BEEF-vdW predicts that Fe3Co2Ni2 in R3m has a density of states within about 0.4 eV of the Fermi energy of 1.172 states/eV per atom, a spin polarisation of the electronic states near the Fermi level of -51.77 % and a maximum site-projected spin moment of 2.478 μ_B.